DFT results

At the r2SCAN+rVV10 level, a free-standing (-111) film of 6 cation layers cut from monoclinic (P21/c) ZrO2 (with 2 H2O taken up on each face, doped with 2 Y for Zr and 1 O vacancy per 44 Å² cell, dopants in the outermost cation layer) (remark: not checked against measurements) shows an average bond-vector change from doping in cation layer 1, counting from the doped side of 0.37 Å, an average bond-vector change from doping in cation layer 2, counting from the doped side of 0.08 Å, an average bond-vector change from doping in cation layer 3, counting from the doped side of 0.03 Å, an average bond-vector change from doping in cation layer 4, counting from the doped side of 0.02 Å, an average bond-vector change from doping in cation layer 5, counting from the doped side of 0.01 Å and an average bond-vector change from doping in cation layer 6, counting from the doped side of 0.00 Å. At the r2SCAN+rVV10 level, a free-standing (111) film of 6 cation layers cut from monoclinic (P21/c) Hf0.5Zr0.5O2 (Hf and Zr in alternate planes, bare, doped with 2 Y for Hf and 1 O vacancy per 49 Å² cell, dopants in the second cation layer) (remark: not checked against measurements) shows an average bond-vector change from doping in cation layer 1, counting from the doped side of 0.44 Å, an average bond-vector change from doping in cation layer 2, counting from the doped side of 0.37 Å, an average bond-vector change from doping in cation layer 3, counting from the doped side of 0.16 Å, an average bond-vector change from doping in cation layer 4, counting from the doped side of 0.08 Å, an average bond-vector change from doping in cation layer 5, counting from the doped side of 0.03 Å and an average bond-vector change from doping in cation layer 6, counting from the doped side of 0.02 Å. According to r2SCAN+rVV10, a vacuum-separated ZrO2 (111) slab containing 6 cation layers and constructed from the monoclinic structure (space group P21/c) (clean surfaces, 2 La substituting for Zr and 1 O vacancy per 49 Å² cell, dopants in the subsurface (second) cation layer) (remark: not checked against measurements) has an average bond-vector change from doping in cation layer 1, counting from the doped side of 0.59 Å, an average bond-vector change from doping in cation layer 2, counting from the doped side of 0.50 Å, an average bond-vector change from doping in cation layer 3, counting from the doped side of 0.24 Å, an average bond-vector change from doping in cation layer 4, counting from the doped side of 0.12 Å, an average bond-vector change from doping in cation layer 5, counting from the doped side of 0.06 Å and an average bond-vector change from doping in cation layer 6, counting from the doped side of 0.03 Å. According to r2SCAN+rVV10, a free-standing (111) film of 6 cation layers cut from monoclinic (P21/c) HfO2 (bare, doped with 2 Al for Hf and 1 O vacancy per 49 Å² cell, dopants in the middle layers) (remark: not checked against measurements) has a mean change on doping in the bond vectors of cation layer 1, counted from the surface, mean of both faces of 0.04 Å, a mean change on doping in the bond vectors of cation layer 2, counted from the surface, mean of both faces of 0.14 Å and a mean change on doping in the bond vectors of cation layer 3, counted from the surface, mean of both faces of 0.27 Å. At the r2SCAN+rVV10 level, a freestanding (001)-oriented ZrO2 thin film 6 cation layers thick, cut from the ferroelectric orthorhombic Pca2_1 phase (P along [001], 1×2 supercell, 2 each of OH⁻ on the (+) polar surface and H⁺ on the (−) polar surface, Zr-site doping with 2 Nd plus 1 O vacancy per 53 Å² supercell, Nd in cation layer 1 counted from the (+) surface) (remark: not checked against measurements; includes a lasting rearrangement of the host) shows a mean change on doping in the bond vectors of cation layer 1, counted from the polarization's positive face of 0.68 Å, a mean change on doping in the bond vectors of cation layer 2, counted from the polarization's positive face of 0.25 Å, a mean change on doping in the bond vectors of cation layer 3, counted from the polarization's positive face of 0.08 Å, a mean change on doping in the bond vectors of cation layer 4, counted from the polarization's positive face of 0.03 Å, a mean change on doping in the bond vectors of cation layer 5, counted from the polarization's positive face of 0.01 Å and a mean change on doping in the bond vectors of cation layer 6, counted from the polarization's positive face of 0.01 Å. At the r2SCAN+rVV10 level, a free-standing (111) film of 6 cation layers cut from polar orthorhombic (Pca21) ZrO2 (polar axis c, with 1 × (OH⁻ added on the positive face and H⁺ added on the negative face), doped with 1 Ge for Zr per 46 Å² cell, dopants in the outermost cation layer at the polarization's negative face) (remark: not checked against measurements; includes a lasting rearrangement of the host) shows a mean change on doping in the bond vectors of cation layer 1, counted from the polarization's positive face of 0.00 Å, a mean change on doping in the bond vectors of cation layer 2, counted from the polarization's positive face of 0.01 Å, a mean change on doping in the bond vectors of cation layer 3, counted from the polarization's positive face of 0.01 Å, a mean change on doping in the bond vectors of cation layer 4, counted from the polarization's positive face of 0.03 Å, a mean change on doping in the bond vectors of cation layer 5, counted from the polarization's positive face of 0.14 Å and a mean change on doping in the bond vectors of cation layer 6, counted from the polarization's positive face of 0.45 Å. According to r2SCAN+rVV10, a vacuum-separated HfO2 (001) slab containing 6 cation layers and constructed from the monoclinic structure (space group P21/c) (p(2×1), clean surfaces, 2 substitutional Lu at Hf sites with 1 O vacancy per 53 Å² cell, dopants in the middle of the film) (remark: not checked against measurements) has a mean change on doping in the bond vectors of cation layer 1, counted from the surface, mean of both faces of 0.04 Å, a mean change on doping in the bond vectors of cation layer 2, counted from the surface, mean of both faces of 0.08 Å and a mean change on doping in the bond vectors of cation layer 3, counted from the surface, mean of both faces of 0.26 Å. According to r2SCAN+rVV10, a free-standing (100) film of 6 cation layers cut from polar orthorhombic (Pca21) HfO2 (polar axis c, 1×2 cell, bare, doped with 1 Be for Hf and 1 O vacancy per 51 Å² cell, dopants in the second cation layer) (remark: not checked against measurements) has an average bond-vector change from doping in cation layer 1, counting from the doped side of 0.69 Å, an average bond-vector change from doping in cation layer 2, counting from the doped side of 0.69 Å, an average bond-vector change from doping in cation layer 3, counting from the doped side of 0.70 Å, an average bond-vector change from doping in cation layer 4, counting from the doped side of 0.22 Å, an average bond-vector change from doping in cation layer 5, counting from the doped side of 0.07 Å and an average bond-vector change from doping in cation layer 6, counting from the doped side of 0.04 Å. According to r2SCAN+rVV10, a vacuum-separated ZrO2 (001) slab containing 6 cation layers and constructed from the monoclinic structure (space group P21/c) (2×1 cell, bare faces, 2 gallium in place of zirconium and 1 oxygen vacancy per 54 Å² cell, dopants in the first cation layer from the surface) (remark: not checked against measurements) has an average bond-vector change from doping in cation layer 1, counting from the doped side of 0.44 Å, an average bond-vector change from doping in cation layer 2, counting from the doped side of 0.21 Å, an average bond-vector change from doping in cation layer 3, counting from the doped side of 0.06 Å, an average bond-vector change from doping in cation layer 4, counting from the doped side of 0.02 Å, an average bond-vector change from doping in cation layer 5, counting from the doped side of 0.01 Å and an average bond-vector change from doping in cation layer 6, counting from the doped side of 0.01 Å.